Relaxed structures from a DFT study of the reaction Si-O + NH3 → Si-NH2 + H-O of one molecule with one Si-O bond in amorphous CaMgSi2O6

They can include metastable forms, forms that only their symmetry keeps from distorting, and reference structures, such as a clean host or a free molecule. Many lattices were held, and may come from another functional. Learned potentials proposed many of the starting structures, and made any amorphous part.

A cell of the film with the gas or its products, at a minimum along the reaction's path (11 Ca, 3 H, 11 Mg, 1 N, 66 O and 22 Si atoms), relaxed in r2SCAN+rVV10:
114
Lattice="10.9165 -0.1221 -0.0619 -0.1246 11.3665 -0.1936 -0.0607 -0.1931 11.0046" pbc="T T T"
O 1.961 10.057 -0.076
Mg 10.37 2.557 0.136
O 8.178 8.449 0.235
O 9.062 5.831 0.442
Ca 9.809 10.297 0.368
Mg 2.752 8.364 0.588
O 9.083 1.184 0.784
O 3.673 0.759 0.951
Si 7.487 1.057 0.987
Ca 2.507 2.86 1.089
O 4.591 3.738 1.054
Si 2.401 11.033 1.124
Si 8.492 7.131 1.152
Ca 6.075 8.754 1.277
Ca 0.289 5.879 1.384
O 4.2 7.181 1.54
O 6.826 2.366 1.659
O 6.954 11.146 1.709
O 10.799 3.525 1.91
O 1.188 0.409 1.952
O 1.711 7.502 1.954
O 7.206 6.98 2.08
O 9.804 7.476 2.144
Si 5.619 3.325 2.171
O 3.059 10.066 2.276
Si 3.045 6.881 2.665
O 9.781 10.061 2.742
Ca 5.016 0.034 2.918
O 6.38 4.547 2.934
O 2.763 5.359 3.044
Si 9.931 8.587 3.325
O 2.087 2.4 3.351
O 4.894 2.423 3.386
Si 10.301 3.147 3.407
Si 1.185 1.08 3.486
O 5.84 8.88 3.542
O 10.525 1.506 3.649
O 8.698 3.397 3.609
O 3.35 7.943 3.95
Ca 8.52 0.302 3.955
Mg 6.965 7.198 3.952
Mg 1.937 9.476 3.988
Si 7.419 4.252 4.153
Mg 2.177 4.077 4.313
O 0.321 8.339 4.258
O 8.627 8.303 4.336
O 1.648 0.033 4.595
Si 4.685 8.606 4.623
O 6.354 0.745 4.668
O 0.155 4.016 4.706
Si 5.51 2.117 4.91
O 7.779 5.63 4.889
O 6.558 3.328 5.18
H 10.723 5.782 5.217
H 9.337 6.603 5.335
O 4.481 9.969 5.445
O 5.314 7.33 5.504
N 10.24 6.476 5.802
O 1.639 6.603 5.817
O 8.02 10.444 5.788
Si 8.619 8.947 5.878
O 4.392 1.804 6.001
O 1.836 9.188 5.998
Si 0.652 8.074 6.086
Mg 6.11 10.95 6.061
O 8.944 1.938 6.219
O 2.775 4.223 6.15
O 10.161 9.112 6.34
Mg 10.607 3.25 6.503
Ca 2.723 11.085 6.522
H 10.184 6.06 6.736
O 7.756 7.917 6.736
Si 2.316 5.607 6.861
Mg 8.076 5.949 6.903
Si 5.1 6.831 7.042
O 6.132 5.578 7.269
Ca 9.979 0.025 7.379
Si 8.2 2.697 7.435
Mg 3.599 2.918 7.392
O 3.626 6.373 7.423
O 8.947 4.162 7.503
O 0.555 2.136 7.711
O 6.62 3.014 7.7
O 0.719 7.799 7.841
O 6.282 0.125 8.103
O 1.321 5.011 8.066
O 5.428 8.003 8.12
O 0.899 11.162 8.264
Si 5.993 4.33 8.434
O 3.42 9.81 8.503
O 2.99 1.478 8.567
O 9.204 6.642 8.59
O 8.496 1.686 8.725
O 4.459 4.06 8.738
Si 1.379 1.342 8.872
Si 10.602 7.368 9.015
Mg 1.456 9.488 8.996
Si 7.505 0.403 9.111
Ca 7.606 8.492 9.051
O 8.437 10.569 9.053
Si 4.351 8.689 9.212
Si 0.937 4.907 9.667
O 6.837 4.901 9.657
Mg 8.805 4.966 9.664
O 10.508 8.775 9.744
Ca 4.535 0.255 9.82
O 10.501 3.937 9.907
O 3.49 7.538 9.935
O 0.515 6.466 10.077
O 5.373 9.421 10.243
O 1.005 1.677 10.416
O 6.721 0.786 10.506
O 2.075 4.559 10.744
Ca 4.249 5.364 10.752

A cell of the film with the gas or its products, at a minimum along the reaction's path (11 Ca, 3 H, 11 Mg, 1 N, 66 O and 22 Si atoms), relaxed in r2SCAN+rVV10:
114
Lattice="10.9165 -0.1221 -0.0619 -0.1246 11.3665 -0.1936 -0.0607 -0.1931 11.0046" pbc="T T T"
O 2.238 4.852 -0.092
O 2.125 9.814 0.047
Mg 10.385 2.615 0.092
Mg 2.483 7.89 0.301
O 8.195 8.411 0.284
O 9.094 5.818 0.48
Ca 9.735 10.286 0.505
O 9.135 1.204 0.689
O 3.681 0.624 0.936
O 4.625 3.513 0.948
Si 7.568 0.986 0.964
Ca 2.513 2.754 1.065
Si 8.493 7.099 1.202
Ca 5.951 8.587 1.187
Si 2.471 10.865 1.214
Ca 0.266 5.815 1.542
O 4.11 7.053 1.531
O 6.843 2.194 1.746
O 7.158 11.035 1.671
O 1.183 0.227 1.927
O 10.754 3.482 1.894
O 1.658 7.52 2.021
Si 5.6 3.161 2.132
O 7.168 6.919 2.074
O 9.775 7.413 2.259
O 3.118 10.149 2.519
Si 2.986 6.866 2.706
O 6.308 4.439 2.82
O 9.826 10.011 2.812
Ca 5.161 -0.06 2.855
O 2.64 5.362 3.141
O 2.037 2.277 3.27
Si 1.105 0.974 3.431
O 4.841 2.305 3.353
Si 10.251 3.047 3.369
Si 9.973 8.549 3.408
O 5.797 8.955 3.426
O 10.418 1.396 3.493
O 8.686 3.475 3.634
Mg 6.942 7.25 3.935
Ca 8.503 0.187 3.969
O 3.356 7.907 3.995
Mg 1.936 9.496 4.019
Si 7.301 4.243 4.095
Mg 2.162 3.922 4.302
O 0.336 8.34 4.399
O 8.638 8.295 4.4
Si 4.695 8.658 4.567
O 1.478 0.019 4.654
O 6.338 0.688 4.703
O 0.195 3.752 4.682
H 9.671 5.019 4.845
O 7.505 5.628 4.829
H 9.54 6.592 4.777
Si 5.461 2.051 4.889
O 6.489 3.273 5.118
N 9.885 5.852 5.377
O 5.457 7.438 5.418
O 4.523 9.987 5.444
H -0.014 6.05 5.455
O 8.113 10.404 5.853
O 4.308 1.843 5.971
O 1.37 6.683 6.033
Si 8.669 8.887 5.955
O 1.987 9.295 6.029
Mg 6.172 10.884 6.094
O 2.642 4.289 6.154
O 8.93 1.968 6.256
Si 0.811 8.275 6.288
Mg 10.574 3.277 6.496
O 10.218 8.973 6.452
Ca 2.931 -0.14 6.697
Mg 8.336 5.947 6.777
O 7.819 7.881 6.823
Si 2.316 5.686 6.902
Si 5.217 6.911 6.946
O 3.69 6.49 7.14
O 6.237 5.669 7.25
Ca 9.991 0.087 7.416
Mg 3.61 3.023 7.381
Si 8.198 2.717 7.487
O 8.977 4.152 7.622
O 0.557 2.217 7.728
O 6.622 3.077 7.692
O 0.894 8.012 8.015
O 5.465 8.111 8.008
O 6.266 0.184 8.087
O 1.539 5.153 8.25
Si 6.043 4.439 8.392
O 1.071 -0.123 8.453
O 3.022 1.571 8.568
O 3.441 9.832 8.584
O 4.492 4.201 8.671
O 9.39 6.699 8.668
O 8.484 1.688 8.76
Si 1.41 1.43 8.861
O 8.421 10.543 8.976
Si 7.497 0.386 9.101
Si 10.72 7.488 9.129
Ca 7.63 8.447 9.092
Mg 1.507 9.659 9.145
Si 4.426 8.69 9.191
O 6.862 4.959 9.665
Mg 8.869 5.025 9.651
Ca 4.555 0.273 9.838
Si 1.08 5.037 9.806
O 3.715 7.418 9.878
O 10.559 8.887 9.867
O 10.627 4.091 9.989
O 0.726 6.644 10.228
O 5.492 9.409 10.187
O 1.032 1.745 10.405
O 6.738 0.741 10.517
Ca 4.434 5.26 10.804

A cell of the film after the reaction (11 Ca, 3 H, 11 Mg, 1 N, 66 O and 22 Si atoms), relaxed in r2SCAN+rVV10:
114
Lattice="10.9165 -0.1221 -0.0619 -0.1246 11.3665 -0.1936 -0.0607 -0.1931 11.0046" pbc="T T T"
O 2.12 9.903 0.027
Mg 10.369 2.633 0.105
O 8.04 8.366 0.206
Mg 2.414 7.956 0.281
Ca 9.421 10.319 0.42
O 9.017 5.79 0.477
O 9.008 1.338 0.707
O 3.656 0.68 1.013
Si 7.438 1.086 0.95
O 4.564 3.663 1.061
Ca 2.454 2.849 1.183
Si 8.37 7.079 1.151
Ca 5.878 8.625 1.166
Si 2.431 10.912 1.247
O 4.052 7.109 1.432
Ca 0.175 5.84 1.489
O 7.059 11.048 1.524
O 6.668 2.193 1.829
O 10.808 3.488 1.913
O 1.196 0.313 2.008
O 7.051 6.903 2.031
O 1.603 7.495 1.998
Si 5.536 3.285 2.235
O 9.627 7.46 2.206
O 3.075 10.11 2.506
Si 2.963 6.82 2.606
O 9.629 10.083 2.699
Ca 5.111 -0.018 2.805
O 6.363 4.5 2.926
O 2.678 5.286 2.967
Si 9.754 8.632 3.328
O 2.027 2.346 3.438
Si 10.287 3.088 3.402
O 5.728 8.939 3.382
Si 1.147 1.005 3.535
O 4.748 2.482 3.473
O 10.481 1.447 3.626
O 8.672 3.328 3.558
Mg 6.951 7.158 3.915
Ca 8.488 0.319 3.956
O 3.31 7.804 3.961
Mg 1.838 9.399 3.96
Si 7.432 4.225 4.133
O 0.123 8.456 4.299
Mg 2.137 4.079 4.393
O 8.451 8.426 4.362
O 6.364 0.734 4.504
Si 4.652 8.612 4.514
O 1.507 -0.044 4.69
O 0.106 3.957 4.71
O 7.844 5.606 4.819
Si 5.527 2.075 4.871
H 10.492 6.226 5.136
O 6.555 3.301 5.165
H 2.237 6.802 5.295
O 5.43 7.365 5.351
O 4.395 9.904 5.423
O 1.866 5.938 5.562
O 7.804 10.552 5.838
Si 8.422 9.076 5.892
O 1.774 8.956 5.96
Mg 5.881 11.12 6.047
O 4.612 1.544 6.079
N 10.371 6.652 6.054
O 8.891 2.012 6.223
Si 0.3 8.357 6.221
O 2.92 3.835 6.269
O 9.98 9.376 6.341
Mg 10.537 3.269 6.48
Ca 2.614 10.961 6.524
Mg 8.43 6.109 6.747
H -0.022 6.169 6.748
O 7.716 7.991 6.802
Si 2.573 5.272 6.896
Si 5.234 6.884 6.902
O 3.755 6.327 7.141
O 6.297 5.693 7.241
Si 8.149 2.769 7.441
Ca 9.856 0.167 7.452
Mg 3.938 2.703 7.485
O 8.937 4.207 7.563
O 6.569 3.103 7.693
O 0.475 2.212 7.758
O 0.581 8.094 7.941
O 5.347 8.106 7.953
O 6.13 0.178 8.136
O 1.49 5.092 8.121
Si 6.031 4.482 8.393
O 0.946 -0.139 8.455
O 3.28 9.769 8.508
O 2.974 1.441 8.575
O 8.393 1.705 8.701
O 4.48 4.194 8.66
O 9.204 6.755 8.734
Si 1.352 1.409 8.864
Ca 7.446 8.499 9.043
Si 7.368 0.45 9.116
Si 4.271 8.639 9.12
O 8.284 10.601 9.105
Si 10.568 7.506 9.153
Mg 1.357 9.65 9.17
Mg 8.798 5.031 9.642
Si 1.031 5.013 9.712
O 6.805 4.976 9.693
O 3.54 7.377 9.788
Ca 4.434 0.159 9.894
O 10.565 4.088 9.929
O 10.512 8.857 9.996
O 0.651 6.615 10.118
O 5.315 9.366 10.141
O 1.014 1.748 10.416
O 6.603 0.907 10.502
O 2.13 4.643 10.814
Ca 4.364 5.281 10.765

A cell of the film after the reaction (11 Ca, 3 H, 11 Mg, 1 N, 66 O and 22 Si atoms), relaxed in r2SCAN+rVV10:
114
Lattice="11.6196 -0.3585 -0.2594 -0.3562 11.3331 -0.1725 -0.2551 -0.1723 10.9692" pbc="T T T"
O 8.62 7.374 -0.302
H 6.525 3.953 -0.163
Si 3.267 5.082 -0.085
Mg 4.018 7.795 -0.078
O 10.834 8.954 -0.123
O 11.038 6.405 0.074
Si 7.554 10.631 0.133
Mg 8.538 2.343 0.195
Ca 4.251 0.123 0.346
O 2.337 6.311 0.344
Si 10.076 7.673 0.483
O 2.735 9.278 0.542
O 6.464 -0.171 0.72
Ca 10.837 -0.35 0.808
Si 1.668 2.589 0.773
O 4.48 4.997 0.991
O 2.474 1.332 1.327
O 8.902 4.429 1.345
O 8.387 9.999 1.347
Mg 0.814 6.256 1.601
O 1.067 3.694 1.826
O 8.098 2.091 2.139
O 9.707 7.554 2.058
O 4.097 7.89 2.078
Si 2.659 8.788 2.104
O 6.453 4.034 2.367
Si 4.957 4.521 2.447
Mg 6.823 0.688 2.469
Si 8.054 3.676 2.511
O 1.437 7.836 2.545
Mg 8.144 8.607 2.625
O 4.924 0.882 2.691
O 6.614 7.571 2.854
O 0.25 0.443 3.035
Mg 2.19 0.37 3.032
O 3.99 3.366 3.011
Mg 9.593 5.801 3.015
O -0.147 5.492 3.177
Si 5.125 7.318 3.234
O 2.745 10.012 3.151
Si 0.347 3.962 3.277
O 10.914 2.449 3.365
O 4.819 5.729 3.536
Si 4.468 1.996 3.767
O 6.685 10.816 3.783
O 8.56 4.311 3.901
Si 11.109 0.909 3.957
O 9.594 0.375 4.122
O 1.518 3.916 4.41
O 8.629 9.25 4.442
O 3.159 1.313 4.465
O 4.53 8.028 4.594
Ca 4.481 10.561 4.583
Si 8.06 10.821 4.621
Ca 0.65 7.761 4.685
O 5.623 2.311 4.847
O 9.925 6.87 4.765
Si 9.668 8.34 5.385
O 11.069 9.09 5.516
O 0.361 1.266 5.572
Ca 5.769 4.481 5.78
Si 1.505 4.761 5.811
O 1.938 6.296 5.825
Mg 2.115 2.037 5.905
O 7.27 6.229 5.983
Ca 9.028 4.741 6.088
Si 4.639 7.861 6.222
O 8.11 0.019 6.264
Mg 6.651 1.445 6.371
O -0.02 4.617 6.432
O 6.083 8.594 6.496
O 3.354 8.796 6.642
O 2.524 3.867 6.699
O 5.05 0.228 6.828
Si 7.332 7.557 6.841
O 8.78 8.337 6.791
O 7.504 3.221 6.862
O 4.595 6.425 6.962
Ca 0.119 11.103 7.181
O 2.581 0.934 7.518
Mg 2.791 6.101 7.822
O 5.238 3.664 7.866
Si 4.031 0.361 8.066
Si -0.101 4.831 8.1
O 10.063 5.033 8.094
Si 2.685 9.025 8.149
O 1.117 9.296 8.16
Ca 8.533 -0.255 8.4
O 6.933 1.47 8.405
Si 6.769 3.294 8.427
O 7.063 7.263 8.404
O 10.639 0.534 8.473
Ca 3.239 3.028 8.636
O 1.042 5.829 8.593
O 0.218 3.313 8.704
Mg 5.532 5.693 8.771
O 3.511 10.282 8.752
H 6.153 1.179 8.935
O 7.274 4.796 8.885
O 3.005 7.725 9.036
Si 10.888 1.907 9.282
O 4.425 1.26 9.367
O 3.694 5.163 9.45
O 7.161 9.408 9.824
O 9.625 2.69 9.864
Ca 0.674 7.762 9.894
Si 7.03 7.774 9.93
Ca 9.084 4.907 10.1
N 6.543 2.939 10.299
O 5.622 7.209 10.432
H 5.798 2.26 10.467
O 8.635 0.276 10.679
O 2.332 3.403 10.79
O 0.18 1.787 10.873

A cell of the film with the gas or its products, at a minimum along the reaction's path (11 Ca, 3 H, 11 Mg, 1 N, 66 O and 22 Si atoms), relaxed in r2SCAN+rVV10:
114
Lattice="11.6196 -0.3585 -0.2594 -0.3562 11.3331 -0.1725 -0.2551 -0.1723 10.9692" pbc="T T T"
O 8.627 7.271 -0.157
Si 3.171 5.15 -0.057
O 10.798 8.98 -0.127
Mg 4.1 7.979 0.008
Si 7.463 10.423 0.066
O 11.061 6.447 0.2
Ca 4.545 0.583 0.261
O 2.254 6.359 0.41
O 6.449 1.98 0.623
Si 10.087 7.713 0.563
O 2.583 9.203 0.643
O 5.981 10.636 0.614
Ca 10.76 -0.299 0.749
Si 1.662 2.608 0.791
H 6.239 2.859 0.972
O 4.391 5.068 1.013
O 2.578 1.409 1.287
O 8.45 9.96 1.25
O 8.978 4.509 1.523
Mg 0.814 6.317 1.747
O 1.071 3.656 1.902
Mg 6.803 0.706 2.225
O 9.758 7.692 2.152
O 4.132 7.991 2.173
Si 2.632 8.793 2.213
O 6.436 4.203 2.261
Si 4.921 4.641 2.454
Si 8.01 3.977 2.661
Mg 8.132 8.709 2.661
O 4.96 0.891 2.796
O 6.665 7.57 2.808
O 1.488 7.803 2.778
Mg 2.308 0.411 2.959
O 0.352 0.477 2.968
N 8.019 2.258 3.022
O 4.042 3.432 3.036
Mg 9.673 5.997 3.131
H 8.981 1.987 3.22
O -0.199 5.461 3.225
Si 0.314 3.949 3.322
Si 5.195 7.411 3.289
O 2.718 10.023 3.262
O 10.897 2.406 3.414
O 4.818 5.824 3.578
O 6.788 10.793 3.603
Si 4.502 2.064 3.808
Si 11.213 0.846 3.943
H 7.541 2.235 3.934
O 9.713 0.239 4.05
O 8.378 4.779 3.999
O 3.168 1.402 4.457
O 1.445 3.937 4.499
Ca 4.555 10.628 4.498
O 8.572 9.225 4.557
Si 8.082 10.827 4.554
O 4.759 8.16 4.697
O 5.646 2.429 4.891
O 10.045 6.977 4.942
Ca 0.801 8.068 4.939
Si 9.648 8.422 5.549
O 0.409 1.242 5.578
Ca 5.748 4.704 5.703
O 10.986 9.271 5.696
Mg 2.12 2.111 5.883
Si 1.42 4.824 5.884
O 1.854 6.357 5.903
O 7.271 6.372 5.979
O 8.094 0.131 6.148
Ca 9.132 4.989 6.079
Si 4.671 7.929 6.331
Mg 6.662 1.489 6.364
O -0.098 4.672 6.533
O 7.541 3.49 6.696
O 2.454 3.926 6.746
O 3.345 8.844 6.676
O 5.122 0.279 6.783
O 4.541 6.448 6.925
O 6.07 8.607 6.889
Si 7.325 7.541 7.026
O 8.743 8.389 6.966
Ca 0.52 -0.11 7.479
O 2.635 0.996 7.463
O 5.307 3.85 7.816
Mg 2.776 6.191 7.88
Si 4.109 0.476 8.026
Si 6.819 3.295 8.148
Si -0.172 4.88 8.209
O 9.972 5.05 8.223
Si 2.742 9.133 8.216
O 1.171 9.384 8.226
Ca 8.427 -0.319 8.306
O 7.107 1.699 8.399
O 7.185 6.856 8.521
O 10.548 0.531 8.553
Ca 3.196 3.102 8.633
O 0.995 5.876 8.663
O 3.596 10.407 8.744
O 0.1 3.348 8.804
Mg 5.547 5.453 9.106
O 3.072 7.831 9.11
O 4.452 1.462 9.252
Si 10.802 1.902 9.373
O 7.122 4.092 9.54
O 3.626 5.192 9.481
O 7.189 9.193 9.743
O 9.526 2.6 10.021
Si 7.066 7.586 9.99
Ca 0.731 7.863 10.036
Mg 7.66 2.021 10.315
Ca 9.148 4.815 10.329
O 5.637 7.063 10.482
O 8.345 0.181 10.565
O 2.252 3.469 10.79
O 0.168 1.78 10.916

A cell of the film after the reaction (11 Ca, 3 H, 11 Mg, 1 N, 66 O and 22 Si atoms), relaxed in r2SCAN+rVV10:
114
Lattice="11.6196 -0.3585 -0.2594 -0.3562 11.3331 -0.1725 -0.2551 -0.1723 10.9692" pbc="T T T"
O 8.679 7.258 -0.19
O 10.792 9.01 -0.083
O 0.412 1.975 0.003
Si 3.183 5.185 -0.029
Mg 4.481 8.517 0.007
Si 7.31 10.352 -0.013
O 11.076 6.449 0.213
Ca 4.453 0.558 0.278
O 2.17 6.291 0.439
O 5.738 10.279 0.366
O 6.389 1.858 0.646
Si 10.109 7.708 0.567
O 2.687 9.313 0.676
Ca 10.67 -0.299 0.765
Si 1.665 2.633 0.834
O 4.428 5.101 1.015
H 6.133 2.702 1.05
O 2.544 1.41 1.344
O 8.242 10.041 1.268
O 8.892 4.752 1.529
Mg 0.795 6.28 1.772
H 8.996 2.077 1.867
O 1.059 3.69 1.933
O 9.742 7.73 2.147
O 4.196 8.036 2.2
Si 2.681 8.796 2.218
Mg 6.834 0.722 2.299
O 6.417 4.091 2.286
Si 4.918 4.618 2.448
N 8.299 2.228 2.604
Si 8.016 3.978 2.608
O 1.521 7.794 2.731
Mg 8.117 8.72 2.655
O 4.964 0.857 2.794
O 6.701 7.529 2.856
Mg 2.25 0.371 2.987
O 0.29 0.457 2.982
O 4.016 3.407 2.995
Mg 9.611 5.999 3.113
O -0.23 5.473 3.264
Si 5.219 7.392 3.314
O 2.693 9.997 3.316
H 8.841 2.032 3.446
Si 0.33 3.976 3.368
O 10.94 2.422 3.475
O 4.835 5.799 3.578
O 6.769 10.809 3.637
Si 4.485 2.048 3.786
Si 11.204 0.853 3.973
O 8.398 4.617 4.018
O 9.679 0.303 4.089
O 3.153 1.389 4.447
O 1.478 3.986 4.521
O 8.595 9.25 4.539
Ca 4.517 10.621 4.543
Si 8.074 10.836 4.577
O 4.769 8.126 4.727
O 5.626 2.431 4.862
O 10.023 6.97 4.902
Ca 0.812 8.038 4.894
Si 9.666 8.418 5.52
O 0.419 1.215 5.599
Ca 5.75 4.691 5.687
O 11.018 9.243 5.681
Mg 2.132 2.096 5.905
Si 1.438 4.832 5.93
O 1.871 6.367 5.95
O 7.271 6.379 5.911
Ca 9.141 4.983 6.071
O 8.081 0.125 6.17
Mg 6.664 1.516 6.319
Si 4.689 7.92 6.363
O -0.087 4.672 6.566
O 7.531 3.52 6.695
O 3.377 8.854 6.705
O 5.118 0.307 6.792
O 2.45 3.903 6.775
O 8.763 8.377 6.931
O 6.098 8.598 6.901
O 4.56 6.45 6.985
Si 7.351 7.524 6.984
Ca 0.514 -0.135 7.514
O 2.63 0.993 7.493
O 5.29 3.864 7.807
Mg 2.78 6.236 7.943
Si 4.116 0.5 8.046
Si 6.796 3.31 8.134
Si -0.184 4.9 8.238
O 9.952 5.061 8.225
Si 2.769 9.146 8.244
Ca 8.398 -0.311 8.311
O 1.194 9.376 8.262
O 7.085 1.712 8.362
O 7.25 6.798 8.465
O 10.526 0.529 8.627
Ca 3.188 3.115 8.672
O 0.985 5.898 8.682
O 3.611 10.431 8.765
O 0.036 3.376 8.876
Mg 5.509 5.491 9.08
O 3.15 7.886 9.176
O 4.455 1.478 9.281
Si 10.768 1.906 9.447
O 3.61 5.197 9.491
O 7.098 4.068 9.552
O 7.297 9.154 9.661
Si 7.149 7.551 9.919
O 9.472 2.546 10.139
Ca 0.842 7.851 10.129
Mg 7.539 2.021 10.278
Ca 9.139 4.812 10.321
O 5.708 7.098 10.433
O 8.119 0.171 10.544
O 2.291 3.465 10.84

A cell of the film with the gas or its products, at a minimum along the reaction's path (11 Ca, 3 H, 11 Mg, 1 N, 66 O and 22 Si atoms), relaxed in r2SCAN+rVV10:
114
Lattice="10.9165 -0.1221 -0.0619 -0.1246 11.3665 -0.1936 -0.0607 -0.1931 11.0046" pbc="T T T"
O 1.939 9.794 -0.07
Mg 10.151 2.553 0.027
Mg 2.397 7.867 0.202
O 8.16 8.263 0.175
O 9.086 5.686 0.484
Ca 9.732 10.206 0.536
O 3.554 0.616 0.786
Si 7.422 0.792 0.805
Ca 2.465 2.739 0.861
O 8.975 1.243 1.099
O 4.572 3.592 1.066
Si 8.471 6.996 1.138
Si 2.393 10.829 1.085
Ca 5.998 8.622 1.214
O 4.114 7.055 1.428
Ca 0.281 5.75 1.593
O 6.867 10.862 1.552
O 6.529 1.865 1.849
O 1.117 0.18 1.877
O 10.695 3.395 1.88
O 7.173 6.836 2.044
O 1.667 7.548 1.964
O 9.791 7.421 2.114
Si 5.569 3.131 2.206
O 3.095 10.134 2.373
Si 3.01 6.877 2.612
Ca 5.048 0.122 2.759
O 9.727 9.97 2.844
O 6.471 4.326 2.862
O 2.038 2.278 3.144
O 2.608 5.389 3.052
Si 1.155 0.96 3.347
Si 9.939 8.469 3.344
Si 10.235 2.991 3.379
O 4.725 2.455 3.501
O 5.92 8.827 3.452
Ca 8.33 0.316 3.564
O 10.512 1.346 3.667
O 8.632 3.098 3.689
Mg 7.019 7.046 3.917
O 3.42 7.897 3.916
Mg 1.982 9.406 3.888
Mg 2.127 3.945 4.191
Si 7.423 4.096 4.174
O 0.353 8.299 4.274
O 8.677 8.085 4.362
Si 4.797 8.557 4.546
O 1.555 -0.002 4.584
O 0.124 3.887 4.617
O 6.263 0.723 4.689
O 7.891 5.477 4.849
Si 5.411 2.088 4.976
O 6.472 3.293 5.218
O 5.47 7.252 5.363
O 4.656 9.844 5.497
O 8.175 10.413 5.525
Si 8.665 8.891 5.798
O 1.97 9.219 5.91
O 1.057 6.562 5.964
Mg 6.298 10.877 6.034
Ca 10.79 0.204 6.102
O 4.295 1.81 6.092
O 2.525 4.284 6.065
Si 0.749 8.216 6.126
O 10.223 9.007 6.271
O 9.153 1.933 6.468
Mg 10.693 3.449 6.501
Ca 3.018 11.042 6.542
Si 2.154 5.676 6.792
Mg 8.218 5.996 6.825
O 7.808 8.01 6.8
Si 5.109 6.789 6.89
O 3.537 6.492 6.983
H 8.759 10.984 7.073
O 6.156 5.561 7.166
O 0.956 2.306 7.449
Mg 3.342 2.976 7.389
Si 8.369 2.736 7.628
O 9.048 4.237 7.56
O 6.756 3.002 7.719
O 0.83 8.02 7.899
O 5.384 7.972 7.969
O 1.096 -0.12 8.12
O 6.593 -0.041 8.128
N 9.075 11.044 8.051
O 1.445 5.144 8.185
Si 6.02 4.324 8.339
H 9.939 0.362 8.384
H 9.499 10.163 8.392
O 9.312 6.683 8.545
O 3.406 9.783 8.504
O 4.463 4.091 8.589
Si 1.42 1.381 8.728
O 3.056 1.49 8.721
Si 10.617 7.518 8.982
Mg 1.433 9.682 8.975
O 8.6 1.936 9.08
Si 4.329 8.587 9.12
Ca 7.47 8.67 9.127
Si 7.694 0.462 9.24
O 6.806 4.953 9.591
Mg 8.819 5.035 9.629
O 10.341 8.983 9.593
O 3.548 7.338 9.749
Ca 4.653 0.216 9.795
Si 0.99 5.085 9.753
O 10.584 4.079 9.936
O 0.603 6.709 10.137
O 5.374 9.289 10.146
O 0.788 1.633 10.203
O 7.977 10.742 10.223
O 6.615 1.157 10.419
Ca 4.434 5.24 10.748
O 2.11 4.722 10.85

A cell of the film with the gas or its products, at a minimum along the reaction's path (11 Ca, 3 H, 11 Mg, 1 N, 66 O and 22 Si atoms), relaxed in r2SCAN+rVV10:
114
Lattice="10.9165 -0.1221 -0.0619 -0.1246 11.3665 -0.1936 -0.0607 -0.1931 11.0046" pbc="T T T"
O 2.146 9.819 -0.085
Mg 10.156 2.612 0.089
Mg 2.451 7.876 0.218
O 8.178 8.313 0.2
O 9.096 5.709 0.469
Ca 9.609 10.281 0.471
Ca 2.506 2.723 0.772
O 3.608 0.643 0.91
O 8.87 1.36 1.027
Si 7.292 1.071 1.06
Si 8.476 7.014 1.131
Si 2.444 10.822 1.135
O 4.506 3.726 1.246
Ca 6.002 8.661 1.217
O 4.114 7.068 1.453
Ca 0.292 5.77 1.601
O 6.85 11.022 1.613
O 1.127 0.115 1.883
O 10.652 3.437 1.928
O 6.444 2.072 2.04
O 7.156 6.836 2.007
O 1.674 7.569 1.964
O 9.781 7.39 2.131
Si 5.445 3.308 2.435
O 3.126 10.125 2.43
Si 3.001 6.886 2.633
O 9.669 9.954 2.802
Ca 4.991 0.161 2.895
O 2.012 2.275 3.082
O 6.396 4.463 3.087
O 2.579 5.407 3.086
Si 1.144 0.951 3.325
Si 9.912 8.466 3.337
Si 10.224 2.988 3.422
O 5.918 8.84 3.434
O 10.488 1.327 3.629
Ca 8.34 0.201 3.744
O 4.645 2.578 3.717
O 8.614 3.115 3.712
Mg 7.022 6.976 3.897
O 3.416 7.895 3.937
Mg 1.955 9.401 3.892
Mg 2.149 3.911 4.192
Si 7.45 4.102 4.299
O 8.642 8.073 4.34
O 0.335 8.314 4.254
Si 4.81 8.543 4.534
O 1.582 0.026 4.578
O 0.141 3.818 4.684
O 6.21 0.747 4.782
O 7.969 5.476 4.937
Si 5.399 2.12 5.144
O 6.529 3.27 5.344
O 5.484 7.228 5.334
O 4.677 9.814 5.506
O 8.103 10.338 5.545
Si 8.631 8.834 5.806
O 1.936 9.216 5.904
O 1.067 6.543 5.958
O 2.556 4.271 6.076
Si 0.737 8.187 6.137
Mg 6.287 10.856 6.098
Ca -0.023 0.506 6.262
O 4.303 1.825 6.277
O 10.174 8.811 6.301
O 9.158 2.004 6.469
Ca 3.039 10.991 6.505
Mg 10.723 3.495 6.594
Si 2.18 5.673 6.78
O 7.763 7.952 6.799
Mg 8.255 6.004 6.875
Si 5.135 6.785 6.872
O 3.558 6.499 6.967
O 6.176 5.555 7.157
Mg 3.309 3.032 7.533
H 8.679 10.918 7.454
O 0.995 2.341 7.56
Si 8.349 2.725 7.656
O 9.04 4.232 7.659
O 6.746 3.022 7.81
N 9.638 10.969 7.786
O 0.893 8.014 7.918
O 5.417 7.956 7.96
O 6.535 0.095 8.149
O 1.406 -0.063 8.187
O 1.455 5.13 8.173
H 9.886 10.102 8.261
Si 6.035 4.38 8.373
O 3.479 9.759 8.468
O 4.48 4.18 8.643
O 9.368 6.728 8.581
H 9.81 0.318 8.698
Si 1.448 1.426 8.862
Si 10.701 7.525 9.025
Mg 1.519 9.673 8.992
O 3.036 1.767 9.1
O 8.536 1.829 9.069
Si 4.381 8.57 9.117
Ca 7.523 8.607 9.095
Si 7.493 0.536 9.374
O 6.838 5.022 9.608
Mg 8.859 5.065 9.627
O 10.517 8.964 9.71
Si 1.033 5.068 9.757
O 3.597 7.329 9.759
Ca 4.533 0.167 9.866
O 8.088 10.658 9.865
O 10.616 4.076 9.956
O 5.413 9.29 10.142
O 0.67 6.679 10.157
O 0.674 1.569 10.283
O 6.508 1.119 10.591
O 2.158 4.687 10.833
Ca 4.459 5.275 10.784
